Computed values

Formula  Symmetry  Case  Theory  Remark  Result
B2NAs  #164  -  GFN1-xTB (tight binding)  -  density of states within about 0.2 eV of the Fermi level 0.265 states/eV per atom; mean Fermi velocity 7.770 10⁵ m/s
HfTaTi2Si4  #47  -  WC  -  density of states within about 0.2 eV of the Fermi level 0.565 states/eV per atom
La2MnTiO6  #225  -  DFT-PBE  -  density of states within about 0.2 eV of the Fermi level 0.297 states/eV per atom; spin polarisation near the Fermi level -97.63 %; largest spin moment on one atom 1.326 μB
silicon carbide  #187  -  revPBE+D3(BJ)  -  density of states within about 0.2 eV of the Fermi level 0.285 states/eV per atom; mean Fermi velocity 10.73 10⁵ m/s
MgAgZn2  #225  -  DFT (LDA)  -  density of states within about 0.2 eV of the Fermi level 0.245 states/eV per atom; mean Fermi velocity 12.65 10⁵ m/s
WPN3  Amm2  +1% biaxial strain in the (010) plane  DFT-PBEsol  doubtful  density of states within about 0.2 eV of the Fermi level 0.121 states/eV per atom
Pt2PdNiSi4  #6  +2.4% shear strain between [100] and [010]  BLYP  -  density of states within about 0.2 eV of the Fermi level 0.307 states/eV per atom; energy relative to the unstrained cell 1.332 meV/atom; shear stress 1.123 GPa
InPN2  Pmmn  -  rev-vdW-DF2  -  density of states within about 0.2 eV of the Fermi level 0.136 states/eV per atom
SnMoS4  #156  at 8 GPa  AM05  -  density of states within about 0.2 eV of the Fermi level 0.180 states/eV per atom
Au2Bi  P63/mmc  -  DFT-PBEsol  -  density of states within about 0.2 eV of the Fermi level 0.357 states/eV per atom
BaSrPt2As2  #164  -2% uniaxial strain along [11-20]  DFT-PBEsol  -  density of states within about 0.2 eV of the Fermi level 0.633 states/eV per atom; energy relative to the unstrained cell 3.268 meV/atom; uniaxial stress, positive in tension -2.000 GPa
PtCu3  Pm-3m  at 7.5 GPa  revPBE  doubtful  density of states within about 0.2 eV of the Fermi level 0.421 states/eV per atom; mean Fermi velocity 5.600 10⁵ m/s
TaSi2  P6/mmm  -  DFT (r2SCAN)  doubtful  density of states within about 0.2 eV of the Fermi level 0.378 states/eV per atom; mean Fermi velocity 9.505 10⁵ m/s
scandium nitride  #225  on the lattice of TiN  DFT-PBEsol  -  density of states within about 0.2 eV of the Fermi level 0.044 states/eV per atom
Ti2S2Te  #109  -  DFT-PBE  -  density of states within about 0.2 eV of the Fermi level 0.835 states/eV per atom
WRuCuAl  Pmmm  at 2.5 GPa  DFT-PBEsol  -  density of states within about 0.2 eV of the Fermi level 0.473 states/eV per atom; mean Fermi velocity 5.108 10⁵ m/s
RhCo  #166  -  DFT-PBEsol  -  density of states within about 0.2 eV of the Fermi level 1.524 states/eV per atom; mean Fermi velocity 3.587 10⁵ m/s; spin polarisation near the Fermi level -16.14 %; largest spin moment on one atom 1.718 μB
ZrCoP  P-62m  -  DFT-PBE  -  density of states within about 0.2 eV of the Fermi level 0.636 states/eV per atom
Li2Mg4CoAu  #166  -1.2% uniaxial strain along [0001]  DFT-PBEsol  -  density of states within about 0.2 eV of the Fermi level 0.529 states/eV per atom; energy relative to the unstrained cell 0.885 meV/atom; uniaxial stress, positive in tension -1.437 GPa
WTaSe2Te2  #187  -  DFT (r2SCAN)  -  density of states within about 0.2 eV of the Fermi level 0.495 states/eV per atom
Sn7Ge  #215  -  DFT-PBEsol  -  density of states within about 0.2 eV of the Fermi level 0.078 states/eV per atom
CoIr2  #164  +2% biaxial strain in the (0001) plane  DFT-PBEsol  -  density of states within about 0.2 eV of the Fermi level 1.110 states/eV per atom; mean Fermi velocity 4.429 10⁵ m/s; spin polarisation near the Fermi level -19.73 %; largest spin moment on one atom 1.612 μB; energy relative to the unstrained cell 22.65 meV/atom; mean in-plane stress, positive in tension 13.62 GPa
NbW2Ga6  C222  on the lattice of NbW2Al6  DFT-PBE  -  density of states within about 0.2 eV of the Fermi level 0.661 states/eV per atom
Pd3Ni5  #6  -  DFT (LDA)  -  density of states within about 0.2 eV of the Fermi level 2.017 states/eV per atom; spin polarisation near the Fermi level -77.50 %; largest spin moment on one atom 0.721 μB
Cu2NiSn  Fm-3m  -  DFT-PBEsol  -  density of states within about 0.2 eV of the Fermi level 0.422 states/eV per atom; mean Fermi velocity 7.590 10⁵ m/s
PdNi3  P4/mmm  -2.4% uniaxial strain along [110]  AM05  -  density of states within about 0.2 eV of the Fermi level 1.812 states/eV per atom; spin polarisation near the Fermi level -78.44 %; largest spin moment on one atom 0.704 μB
Nb6ZnSn  #200  -  DFT-PBEsol  doubtful: the k-mesh, or the interpolation on it, may be too coarse  density of states within about 0.2 eV of the Fermi level 1.538 states/eV per atom
Cu5Sn  #187  -  DFT (r2SCAN)  -  density of states within about 0.2 eV of the Fermi level 0.313 states/eV per atom
CaHfNi4Si4  #12  -2% uniaxial strain along [100]  DFT-PBE  -  density of states within about 0.2 eV of the Fermi level 0.562 states/eV per atom
Ga2NAs  #156  +1.2% biaxial strain in the (0001) plane  DFT-PBE  -  density of states within about 0.2 eV of the Fermi level 0.133 states/eV per atom
TaNb3CN3  Pmm2  +1% uniaxial strain along [001], other dimensions held  rVV10  -  density of states within about 0.2 eV of the Fermi level 0.380 states/eV per atom
iridium ditelluride  #12  +2% biaxial strain in the (001) plane, other dimensions held  PW91  -  density of states within about 0.2 eV of the Fermi level 0.264 states/eV per atom; energy relative to the unstrained cell 14.92 meV/atom; mean in-plane stress, positive in tension 4.436 GPa